First-principles data

r2SCAN+rVV10 gives MnSbSe4 (P2/m) (at 600 K) a median mean free path of heat-carrying phonons of 17 nm, a median speed of heat-carrying phonons of 2.1 km/s and a median τ of heat-carrying phonons of 6.4 ps.

r²SCAN gives NiCN2 (P63/mmc) (at 300 K) a median mean free path of heat-carrying phonons of 25 nm, a median speed of heat-carrying phonons of 3.6 km/s and a median τ of heat-carrying phonons of 5.9 ps.

r²SCAN predicts that GaRuF6 (R-3) (at 600 K) has a median mean free path of heat-carrying phonons of 14 nm, a median speed of heat-carrying phonons of 3.6 km/s and a median τ of heat-carrying phonons of 3.9 ps.

r²SCAN gives F₂S₃SnSr₂ (Pnma, No. 62) (absolute temperature 600 K) a median mean free path of heat-carrying phonons of 13 nm, a median speed of heat-carrying phonons of 2.4 km/s and a median τ of heat-carrying phonons of 4.1 ps.

r²SCAN gives CuSeO4 (P21/m) (at 600 K) a median mean free path of heat-carrying phonons of 4.7 nm, a median speed of heat-carrying phonons of 2.5 km/s and a median τ of heat-carrying phonons of 1.8 ps.

r²SCAN predicts that CrB-type NbB (Cmcm) (at 600 K) has a median mean free path of heat-carrying phonons of 190 nm, a median speed of heat-carrying phonons of 4.0 km/s and a median τ of heat-carrying phonons of 45 ps.

r²SCAN gives GaMg₂N₄Ta (Pmn2₁, No. 31) (absolute temperature 300 K) a median mean free path of heat-carrying phonons of 280 nm, a median speed of heat-carrying phonons of 3.3 km/s and a median τ of heat-carrying phonons of 75 ps.

r2SCAN+U predicts that bismuth nickelate (BiNiO₃) (R3, No. 146) (absolute temperature 600 K) has a median mean free path of heat-carrying phonons of 31 nm, a median speed of heat-carrying phonons of 2.4 km/s and a median τ of heat-carrying phonons of 10 ps.

r²SCAN predicts that R-niobium pentoxide (absolute temperature 600 K) has a median mean free path of heat-carrying phonons of 7.8 nm, a median speed of heat-carrying phonons of 3.4 km/s and a median τ of heat-carrying phonons of 2.2 ps.

r²SCAN predicts that double perovskite InO₆OsSr₂ (absolute temperature 600 K) has a median mean free path of heat-carrying phonons of 11 nm, a median speed of heat-carrying phonons of 2.9 km/s and a median τ of heat-carrying phonons of 3.5 ps.

r²SCAN predicts that Cu2HgSiSeS3 (Cm) (at 300 K) has a median mean free path of heat-carrying phonons of 39 nm, a median speed of heat-carrying phonons of 1.8 km/s and a median τ of heat-carrying phonons of 18 ps.

r2SCAN+U gives cobalt tetraborate (CoB₄O₇) (Cmcm, No. 63) (absolute temperature 300 K) a median mean free path of heat-carrying phonons of 110 nm, a median speed of heat-carrying phonons of 5.3 km/s and a median τ of heat-carrying phonons of 18 ps.